Calculated properties

Crystal, Space group, Case, Theory, Result, expt.
tetragonal Nb13 O15 V2, P4/mmm, -, r²SCAN, density 7.01 g/cm^3; formation energy ΔE_cp relative to the most competing phases 17 meV atom⁻¹; cohesive energy E_c 6.73 eV/atom; density of states at the Fermi level 0.38 per eV per atom, -
orthorhombic F1 N3 S2 Sr1 Zr3, Amm2, -, r²SCAN, formation enthalpy -2.15 eV/atom, -
Cu2FeAlO4, P-3m1, -, r²SCAN+U, largest atomic magnetic moment 3.97 Bohr magnetons; saturation magnetization 0.00 T; energy by which FM order is favored over the best competing order -3 meV per magnetic atom, -
cubic Fe3 O6 W1, Ia-3, -, r²SCAN+U, shear modulus 66 GPa; Young's modulus 179 GPa, -
Ga4Bi3Sb, P-43m, start: HSE06, G₀W₀@HSE06 with spin-orbit coupling, "energy margin of the class assignment at the G0W0 level 1.31 eV; E_inv (G0W0, negative for inverted bands) -1.31 eV; lasting inversion energy E_inv at the G_0W_0 level -1.31 eV", -
rhombohedral Fe3 Ge4 W1, R3, -, r²SCAN+rVV10, largest atomic magnetic moment 2.43 Bohr magnetons; saturation magnetization 0.73 T; magnitude of the spin polarisation P at the Fermi energy 23 %; energy by which FM order is favored over the best competing order 18 meV per magnetic atom, -
orthorhombic As2 Se5 Zr1, Pnma, -, r²SCAN+rVV10, formation enthalpy -0.67 eV/atom, -
monoclinic Cr1 Ga4 Ge1, C2/m, -, r²SCAN, magnetization M 0.00 Bohr magnetons per atom, -
tetragonal Hf4 Pd1, I4/mmm, -, GGA-PBEsol, density 13.66 g/cm^3; formation energy ΔE_cp relative to the most competing phases 36 meV atom⁻¹; density of states at the Fermi level 0.99 per eV per atom, -
trigonal Cl6 Hg1 Re1, P-31c, -, HSE06, calculated E_gap 2.54 eV, -
monoclinic Ca1 Ga1 Sb2, Cm, -, r²SCAN, formation enthalpy -0.61 eV/atom, -
tetragonal Co4 Ni1 Pt3, I4/mmm, -, r²SCAN, shear modulus 96 GPa; Young's modulus 253 GPa, -
tetragonal Ge1 K2 Mg1 Te4, I-42m, -, r²SCAN, shear modulus 11 GPa; Young's modulus 28 GPa, -
orthorhombic Co1 O2 Zn1, Pmn2_1, -, r²SCAN+U, shear modulus 38 GPa; Young's modulus 105 GPa, -
orthorhombic N4 Sc2 W1, Fddd, -, r²SCAN, cell volume per atom 12.9 Å3/atom, -
ZnWO4, P2/c, -, r²SCANh, formation enthalpy -2.13 eV/atom, "formation enthalpy -294.6 kcal/mol (sanmartinite, 298 K)"